Calculated properties

BaAu2O2 (I41/amd), neutral O vacancy, 30-atom cell by DFT (r2SCAN) => maximum atomic displacement in the host lattice 0.960 Å
Mg<sub>14</sub>NiSn (P-6m2), neutral B interstitial, supercell of 32 atoms by DFT-PBEsol => maximum atomic displacement in the host lattice 0.628 Å
MgPbSn<sub>4</sub>Se<sub>6</sub> (P2/m), neutral O interstitial, supercell of 24 atoms by DFT (r2SCAN) => maximum atomic displacement in the host lattice 0.440 Å
In<sub>4</sub>Ga<sub>4</sub>Se<sub>7</sub>Te (Pm), neutral O interstitial, supercell of 32 atoms by r2SCAN+D3(BJ) => maximum atomic displacement in the host lattice 0.616 Å
Rh4Sn3Sb (Pm), neutral B interstitial, 32-atom cell by DFT (r2SCAN) => maximum atomic displacement in the host lattice 0.311 Å
hafnium zirconate (I4<sub>1</sub>/a), neutral O vacancy, supercell of 24 atoms by DFT (r2SCAN) => maximum atomic displacement in the host lattice 0.243 Å
GaAl<sub>7</sub>P<sub>8</sub> (P3m1), neutral Li interstitial, supercell of 48 atoms by DFT (r2SCAN) => maximum atomic displacement in the host lattice 0.127 Å
LaMnSbO6 (P312), neutral Cu interstitial, 27-atom cell by DFT-PBEsol => maximum atomic displacement in the host lattice 0.167 Å
PtPbAsO<sub>6</sub> (P312), neutral O self-interstitial, supercell of 27 atoms by DFT (r2SCAN) => maximum atomic displacement in the host lattice 0.396 Å
CaZn (Cmcm), neutral Ca interstitial, 24-atom cell by DFT (r2SCAN) => maximum atomic displacement in the host lattice 3.236 Å
Pt6ZnSb (P4/mmm), neutral C interstitial, 32-atom cell by DFT (r2SCAN) => maximum atomic displacement in the host lattice 0.426 Å
YCo<sub>3</sub>Ga<sub>2</sub> (P6/mmm), neutral Ga self-interstitial, supercell of 36 atoms by DFT-PBEsol => maximum atomic displacement in the host lattice 2.385 Å
Rb2MnSe2 (Ibam), neutral Rb interstitial, 30-atom cell by DFT (r2SCAN) (remark: not the ground state) => maximum atomic displacement in the host lattice 0.568 Å
Sr2CdTeO6 (C2/m), neutral O vacancy (3-fold site), 30-atom cell by DFT (r2SCAN) => maximum atomic displacement in the host lattice 0.244 Å
LiAl5O8 (P4332), neutral O interstitial, 56-atom cell by DFT (r2SCAN) => maximum atomic displacement in the host lattice 0.766 Å
Al2FeBiO6 (R3, No. 146), neutral vacant O site (VO) (3-fold site), 40-atom host supercell by DFT (r2SCAN) (remark: not the ground state) => maximum atomic displacement in the host lattice 2.349 Å
Mg<sub>4</sub>NiCu<sub>2</sub> (R-3m), neutral Cu self-interstitial, supercell of 28 atoms by DFT (r2SCAN) => maximum atomic displacement in the host lattice 0.076 Å
Ta3Ti2VC6 (P-1), neutral N interstitial, 24-atom cell by DFT (r2SCAN) => maximum atomic displacement in the host lattice 0.366 Å
BaAuSbTe3 (P21/m), neutral Ba interstitial, 24-atom cell by DFT (r2SCAN) => maximum atomic displacement in the host lattice 1.190 Å
Al6NAsSb4 (C2), neutral N interstitial, 36-atom cell by DFT (r2SCAN) => maximum atomic displacement in the host lattice 0.930 Å
Zn<sub>3</sub>Ga<sub>3</sub>Al (R-3), neutral He interstitial, supercell of 28 atoms by DFT (r2SCAN) => maximum atomic displacement in the host lattice 1.341 Å
La<sub>3</sub>CdAlS<sub>7</sub> (P6<sub>3</sub>), neutral S vacancy (site 3 of 3), supercell of 24 atoms by hybrid DFT (HSE06) => maximum atomic displacement in the host lattice 0.362 Å
SrRuCoO<sub>6</sub> (P312), neutral Ru self-interstitial, supercell of 27 atoms by DFT (r2SCAN) => maximum atomic displacement in the host lattice 0.340 Å
Ga2Al4N3As3 (P3m1), neutral Ga vacancy (4-fold site), 36-atom cell by DFT (r2SCAN) => maximum atomic displacement in the host lattice 0.398 Å